* InAlTe2 (I4/mcm): PET-OMAD-S (machine-learned potential) heat of formation -0.35 eV atom⁻¹
* In3P2As (P-4m2), P-4m2 configuration, 44% heteroatomic pairs: HSE06 heat of formation -0.34 eV atom⁻¹
* Al2GaP2As (I4mm): r2SCAN heat of formation -0.22 eV atom⁻¹
* Ti4MnAg3 (P4/mmm): r²SCAN+rVV10 (remark: doubtful: it includes the strain energy of another functional's geometry) heat of formation -0.01 eV atom⁻¹
* ScIrFeB2 (I-4m2): r²SCAN+rVV10 heat of formation -0.61 eV atom⁻¹
* Ba2CoAgN2 (Pmmm): r2SCAN (remark: doubtful: it includes the strain energy of another functional's geometry) heat of formation -0.40 eV atom⁻¹
* Ru7RhNi2 (P3m1): PET-OMat-S (machine-learned potential) heat of formation 0.06 eV atom⁻¹
* TaGe2 (P4/nmm): PET-OMat-S (machine-learned potential) heat of formation -0.15 eV atom⁻¹
* CdPb3Zn4Se8 (P3m1): r2SCAN heat of formation -0.64 eV atom⁻¹
* Mg3Y3RhAgCu (P-6): LAK (remark: doubtful: it includes the strain energy of another functional's geometry) heat of formation -0.37 eV atom⁻¹
* Co8BC3 (C2/m), spins ferromagnetic: r2SCAN (remark: doubtful) heat of formation 0.17 eV atom⁻¹
* Ga7AlAs2Sb6 (Pm): LDA (remark: doubtful: it includes the strain energy of another functional's geometry) heat of formation -0.16 eV atom⁻¹